First-principles data

According to DFT-r2SCAN, orthorhombic antipolar Hf0.25Zr0.75O2 (space group No. 61, Pbca) containing titanium on 6.25% of its cation sites (zero external stress, random alloy modelled by one Zr23Hf7Ti2O64 SQS) (remark: not checked against measurements) has a shortest cell edge in the pseudocubic setting of 5.016 Å, an intermediate pseudo-cubic cell parameter of 5.074 Å and a longest edge of the pseudocubic cell of 5.242 Å.

According to optB88-vdW//rev-vdW-DF2, the CH2CHCH/Ir(100) adsorption system (remark: the same calculation in rev-vdW-DF2 missed its lab check) has a formation energy (reference species: CH4(g), H2(g)) of 1.63 eV.

According to r²SCAN with a full core hole, an O atom (neighbours Zn at 1.96 Å (which has 4 O), Zn at 2.14 Å (4 O), In at 2.14 Å (6 O), In at 2.21 Å (3 O); 2.95 Å from the defect) at an O vacancy (charge 0; the missing O was bonded to 2 In and 1 Zn; nearest metals In at 1.6 Å, In at 1.9 Å, Zn at 3.4 Å, Zn at 3.4 Å and Zn at 3.5 Å) in amorphous InGaZnO4 of low density (5.53 g/cm³) (1 eV broadening, energy scale calibrated to ZnO's measured peak) (remark: not checked against measurements; a learned potential made the glass) has a maximum cross section σ_max of the sole O K-edge absorption peak of 1.05 Mb.

At the r²SCAN molecular dynamics level, the recoil ejection of Zn(SH) from the surface of zinc-blende ZnS(110), with one H2S for each top Zn, a third of them split into SH and H (Zn(SH) with 3 Zn-S bonds to the surface given 10.83 eV of translational energy straight out along the normal, its Zn starting 2.71 Å under the highest atom, single run in a 1.22 nm² cell at 0 K) shows a spin magnetic moment within the atom-centered spheres of the Zn(SH) at 92.92 fs into the trajectory of 0.00 μ_B, a spin magnetic moment within the atom-centered spheres of the Zn(SH) at 112.72 fs into the trajectory of 0.00 μ_B, a spin magnetic moment within the atom-centered spheres of the Zn(SH) at 134.72 fs into the trajectory of 0.22 μ_B, a spin magnetic moment within the atom-centered spheres of the Zn(SH) at 161.12 fs into the trajectory of 0.27 μ_B, a spin magnetic moment within the atom-centered spheres of the Zn(SH) at 191.92 fs into the trajectory of 0.31 μ_B and a spin magnetic moment within the atom-centered spheres of the Zn(SH) at 229.32 fs into the trajectory of 0.35 μ_B.

At the rev-vdW-DF2 level, an ordered monolayer of the carboxylic acid C13H23F3O2 (R-COOH → RCOO* + H*, R = 12,12,12-trifluorododecyl, H* on a surface anion) on pristine anatase TiO2(101) (coverage 3.88 molecules nm⁻², 3 per surface cell) (remark: this kind of calculation missed its lab check; such tilts were far too large; protons moved, so the layer isn't quite the equation's product) shows a mean tilt angle θ of the tails relative to the surface normal of 47.7 degrees.

At the r²SCAN ΔSCF on r²SCAN+rVV10 geometries level, a surface Si atom (bonded to Cl, Si and 2 Ge, and to N of the adsorbate; 1.7 Å below the adsorbate-free surface's top heavy atom) beside intact adsorbed Hf(NMe2)4 on Si0.5Ge0.5(100)-(2×1), with one Cl on each dimer atom (coverage 0.82 per nm²) (remark: its lab check passed, but had no case like this; one random arrangement of the alloy; at best metastable, as a reacted form is lower; less sure, as electrons probably drifted into a level that the hole pulls down) shows a Si 2p3/2 BE (vs. E_vac of the adsorbate-free surface, one-point calibration to experiment) of 106.50 eV, a XPS chemical shift of Si 2p3/2 from the substrate component of 1.19 eV and a screening component of the substrate-referenced silicon 2p3/2 binding-energy shift of 0.15 eV.

According to binary-encounter-Bethe (BEB) theory on G0W0 levels//ωB97X-D3(BJ), gaseous IrFCl2 (name: dichlorofluoroiridium) (remark: not checked against measurements) has a total electron-impact ionization cross section at the peak of 13.5 Å² and an electron energy at which the ionization cross section peaks of 78 eV.

According to rev-vdW-DF2//r²SCAN+rVV10, the ligand transfer F* + BCl3 → Cl* + BFCl2, which hands Cl to a top Ga atom (originally bonded to 5 F; already with 1 Cl in place of as many F) on (01-12) GaF3 at the fivefold site (surface area of 2.01 nm² per cell) (remark: r2SCAN+rVV10 missed its lab check on barriers; other bonds change too) has a ΔE‡ from an intermediate of 0.33 eV, an apparent activation barrier relative to the separated reactants of -0.69 eV and an ETS − E_intermediate for the reverse step of 0.27 eV.

According to r²SCAN+rVV10//rev-vdW-DF2, Ni(tmeda)Cl2 adsorbed on Al/Ni-terminated NiAl(110) precovered with 3.0 CH3CH(CH2)CH3 per nm² (1.64 nm² cell, tmeda: tetramethylethylenediamine) (remark: the same calculation in rev-vdW-DF2 missed its lab check on clean surfaces; may be bound too weakly, as this method favours another spin) has an adsorption energy ΔE_ads (exothermic negative) of -0.87 eV and a change in adsorption energy relative to the clean surface (positive = weaker binding) of 0.57 eV.

At the DFT-r2SCAN level, an O atom (bonded to 4 Ga; 2.93 Å from the defect) at interstitial H (charge -1; as a hydroxyl; nearest metals Ga at 2.4 Å, Ga at 2.6 Å, Ga at 2.8 Å, Ga at 2.8 Å and Ga at 2.9 Å) in amorphous Ga2O3 (remark: such values missed their lab check; a learned potential made the glass; metals trap two of the electrons; the sign means little, as η is near 1) shows a C_Q(¹⁷O) of 2.01 MHz and an asymmetry ηQ of the quadrupole coupling tensor of 0.93.

At the ωB97M-V/SMD//B3LYP-D4 level, the third transition state in the aqueous cleavage of the Ge-Ge bond of Ge(GeH3)(OH)2-GeH3 (a cluster model of germanium) by OH⁻ (2 further explicit waters, etchant at 1 mol/L, associative path; at this point: H transfer) shows an IAO atomic charge at the Ge centre of 1.34 e and an IAO charge q(Ge) of the leaving atom of -0.07 e.

According to r²SCAN on r²SCAN+rVV10 geometries, the reaction Si-C + H2S → Si-SH + H-C of one molecule with one Si-C bond in hydrogen-free silicon oxycarbide glass with 9 atomic percent carbon (simulated as Si42C10O64) (one 1.94 Å bond chosen for a low-energy saddle point, first shell 3 O + 1 C around the attacked Si and 4 Si around the leaving C, whose remaining bonds make angles of 106°, 110° and 114° with that bond) (remark: not checked against measurements; the glass is a bond-switching model) has an energy of the pre-reaction complex relative to the gas-phase molecule and the bare glass of -0.19 eV.

According to binary-encounter-Bethe (BEB) theory on G0W0 levels//ωB97X-D3(BJ), gaseous GeH(vinyl) (name: hydrido(vinyl)germanium) (remark: not checked against measurements) has a total electron-impact ionization cross section at 10 eV of 0.290 Å², a total electron-impact ionization cross section at 12 eV of 1.11 Å², a total electron-impact ionization cross section at 15 eV of 2.54 Å², a total electron-impact ionization cross section at 20 eV of 4.81 Å², a total electron-impact ionization cross section at 30 eV of 7.77 Å² and a total electron-impact ionization cross section at 50 eV of 9.65 Å².

According to r²SCAN with HSE06 band edges, Cd on the Ga site in cubic ordered Ga0.25Al0.75P [P-43m] (chemically ordered alloy) (remark: a charge may not be stable; this method missed its lab check) has a (+1/0) charge transition level above the VBM of 0.15 eV, a (+1/0) charge transition level below the CBM of 2.16 eV, a (0/-1) charge transition level above the VBM of 0.24 eV and a (0/-1) charge transition level below the CBM of 2.07 eV.

At the DFT-PBEsol level, a lone Fe ad-atom directly on InP(110), with no layer in between (including reactions with the surface) (remark: the same calculation in r2SCAN+rVV10 missed its lab check; an atom lies within the surface; it reacts with the surface, and a lower structure may well be missing) shows an E_bind vs. free atom (> 0 if bound) of 4.29 eV.

According to harmonic transition-state theory on optB88-vdW//rev-vdW-DF2, SiH3Br* dissociation into SiH2Br* + H* on ScSi(010) (Sc/Si termination, c < a < b setting) (remark: the same calculation in rev-vdW-DF2 missed its lab check on barriers; it probably has a faster way to split; no saddle was found on the path) has a log10 of the reaction probability per gas-surface collision at 300 °C of 0.0.

At the binary-encounter-Bethe (BEB) theory on Hartree-Fock orbitals with an ωB97M-V threshold level, gaseous Co(CO)2(NO) (name: dicarbonyl(nitrosyl)cobalt) (remark: not checked against measurements; its ionization threshold is unsure; spin-contaminated) shows an electron-impact ionisation rate coefficient for Maxwellian electrons at kT = 2 eV of 4.8e-16 m³/s, an electron-impact ionisation rate coefficient for Maxwellian electrons at kT = 3 eV of 2.6e-15 m³/s, an electron-impact ionisation rate coefficient for Maxwellian electrons at kT = 5 eV of 1.3e-14 m³/s and an electron-impact ionisation rate coefficient for Maxwellian electrons at kT = 10 eV of 6.2e-14 m³/s.

According to DFT-r2SCAN, a Ga atom (bonded to 5 O; 3.66 Å from the defect) at interstitial H (charge +1; as a hydroxyl; nearest metals In at 2.7 Å, In at 2.7 Å, In at 2.7 Å, In at 3.2 Å and In at 3.2 Å) in amorphous In-Ga-Zn oxide (In:Ga:Zn = 10:1:1) (remark: not checked against measurements; a learned potential made the glass; the structure isn't a minimum in HSE06; without the cell's charged background, about 0.2 eV higher per unit of positive charge; with the core hole its sign may differ) has a Ga 1s binding energy shift in the initial-state approximation, relative to the Ga mean in the pristine film of -0.30 eV and an initial-state ΔBE(Ga 1s) vs. the same atom without the defect of 0.07 eV.

According to collision-limit rate theory on ωB97M-V//ωB97X-D3(BJ), the gas-phase ligand-exchange reaction TaH(CH3)3Cl + AlH3 → TaH2(CH3)3 + AlH2Cl (remark: not checked against measurements; no saddle was found, and the real rate may be far lower; the pair may be trapped as a complex) has an upper limit to log10 of the reaction efficiency k/k_coll at 100 °C (high-pressure limit) of -0.6, an upper limit to log10 of the reaction efficiency k/k_coll at 200 °C (high-pressure limit) of -0.3, an upper limit to log10 of the reaction efficiency k/k_coll at 300 °C (high-pressure limit) of -0.2 and an upper limit to log10 of the reaction efficiency k/k_coll at 400 °C (high-pressure limit) of -0.2.

At the r²SCAN ΔSCF level, an O atom (neighbours Ga at 1.84 Å (which has 4 O), Ga at 1.86 Å (4 O), Ga at 1.99 Å (4 O); H at 2.28 Å; 2.28 Å from the defect) at an O vacancy holding one H (charge +1; as H on metal; the missing O was bonded to 3 Ga; nearest metals Ga at 1.7 Å, Ga at 1.9 Å, Ga at 2.2 Å, In at 3.2 Å and Ga at 3.7 Å) in amorphous indium gallium oxide with an atomic In:Ga ratio of 1:2 (remark: not checked against measurements; a learned potential made the glass; includes a lasting rearrangement of the glass; without the cell's charged background, about 0.2 eV higher per unit of positive charge) shows an EB(O 1s) − ⟨EB(O 1s, defect-free film)⟩ of 0.56 eV.

According to PBE0-D3(BJ)//ωB97X-D3(BJ), the reactant complex of the gas-phase protolysis Ti(OH)2I2 + H2O → Ti(OH)3I + HI (singlet) (remark: not checked against measurements) has an enthalpy relative to the separated reactants at 298 K of -41.3 kJ/mol.

At the HSE06-D3(BJ) level, the band of the rock of CH3 bonded to N (mixed with the antisymmetric N-C stretch of CH3 bonded to N; the lower in wavenumber of 2 such; 12 modes per cell) at the reacting site after the step Hf(NMe2)4 → Hf(NMe2)3* + NMe2* on bare AlN(10-10) (0.9 nm² cell) (remark: not checked against measurements; this method's intensities are noisy here, and weak ones by twofold or more; the product may have lower forms) shows an integrated IR absorption intensity per cell, polarised along the surface normal of 4.3 km/mol.

At the rev-vdW-DF2 level, the reaction NH3* → NH2* + H* on Rh(111) precovered with 1.3 hfac per nm² (1.57 nm² cell, hfac: hexafluoroacetylacetonate) (remark: this method missed its lab check on clean surfaces' barriers) shows an ETS − EIS, with the adsorbed reactant as initial state of 1.74 eV and an Ea of the reverse step, with the products adsorbed apart as the reference of 1.29 eV.

According to G0W0@ωB97X-D3(BJ)//ωB97X-D3(BJ), gaseous ZnEt(NHMe) (name: ethyl(methylamido)zinc) (remark: not checked against measurements) has an electron binding energy of occupied level 8, numbered downward from the highest with degenerate levels taken together of 14.8 eV, an electron binding energy of occupied level 9, numbered downward from the highest with degenerate levels taken together of 15.2 eV, an electron binding energy of occupied level 10, numbered downward from the highest with degenerate levels taken together of 16.6 eV, an electron binding energy of occupied level 11, numbered downward from the highest with degenerate levels taken together of 16.9 eV, an electron binding energy of occupied level 12, numbered downward from the highest with degenerate levels taken together of 20.0 eV and an electron binding energy of occupied level 13, numbered downward from the highest with degenerate levels taken together of 21.1 eV.